tetragonal Ga3AlAs4 [P-4m2], -1% biaxial strain in the (001) plane; PET-OMat-S (machine-learned potential); ΔE vs. the undeformed cell 1.562 meV per atom; mean biaxial stress (tension positive) -1.066 GPa
tetragonal Li2ZnSnS4 [I-42m], +0.75% uniaxial strain along [100]; PBE; ΔE vs. the undeformed cell 0.122 meV per atom; uniaxial stress (tension positive) 0.248 GPa
8H-SiC [P63mc], +1.6% biaxial strain in the (0001) plane; Tersoff (force field); ΔE vs. the undeformed cell 9.003 meV per atom; mean biaxial stress (tension positive) 8.935 GPa
Ti2Sn2S7Se, free-standing 2D crystal, +1.6% uniaxial strain along a shortest lattice vector; PBEsol (remark: doubtful); ΔE vs. the undeformed cell 1.293 meV per atom
Na2O [Fm-3m], +3% shear strain between [001] and [110]; LDA; ΔE vs. the undeformed cell 1.123 meV per atom; shearing stress (τ) 0.903 GPa
cubic SrTiO3 [Pm-3m], -1% uniaxial strain along [001]; optB88-vdW; ΔE vs. the undeformed cell 1.114 meV per atom; uniaxial stress (tension positive) -2.958 GPa
NaCl-type AgCl, +3% biaxial strain in the (110) plane, other dimensions held; PBE; ΔE vs. the undeformed cell 8.040 meV per atom; mean biaxial stress (tension positive) 2.292 GPa
monoclinic In3GaSe4 [Pm], -1.2% uniaxial strain along [100]; PET-OMat-S+D3(BJ) (machine-learned potential); ΔE vs. the undeformed cell 0.723 meV per atom; uniaxial stress (tension positive) -0.693 GPa
hexagonal V2TaMoP4 [P-6m2], -3% biaxial strain in the (0001) plane; PET-MAD-S 1.6 (machine-learned potential); ΔE vs. the undeformed cell 27.01 meV per atom; mean biaxial stress (tension positive) -10.94 GPa
tetragonal Sr2ZrTiO6 [I4/m], +3% biaxial strain in the (110) plane, other dimensions held; rigid-ion Morse (force field); ΔE vs. the undeformed cell 25.72 meV per atom; mean biaxial stress (tension positive) 9.552 GPa
tetragonal FePt2Ni3 [P4/mmm], -2% biaxial strain in the (001) plane; PET-OMat-S (machine-learned potential); ΔE vs. the undeformed cell 7.299 meV per atom; mean biaxial stress (tension positive) -4.902 GPa
tetragonal Sr2HfRuO6 [P4/mmm], -3% biaxial strain in the (110) plane; PBE (remark: doubtful); ΔE vs. the undeformed cell 33.21 meV per atom
C [Fd-3m], +3.6% biaxial strain in the (001) plane, other dimensions held; PBE; ΔE vs. the undeformed cell 49.59 meV per atom; mean biaxial stress (tension positive) 35.28 GPa
clausthalite (PbSe), +1.6% biaxial strain in the (110) plane, other dimensions held; PBEsol; ΔE vs. the undeformed cell 4.967 meV per atom; mean biaxial stress (tension positive) 1.895 GPa
hexagonal Ag3Sb [P-6m2], +2% biaxial strain in the (0001) plane, other dimensions held; PET-MAD-S 1.6 (machine-learned potential); ΔE vs. the undeformed cell 8.058 meV per atom; mean biaxial stress (tension positive) 3.068 GPa
FeCrO4, free-standing 2D crystal, +3% uniaxial strain in its plane, at right angles to a shortest lattice vector; PET-OMat-S (machine-learned potential); ΔE vs. the undeformed cell 1.472 meV per atom; σ2D (uniaxial, tensile positive) 0.554 N/m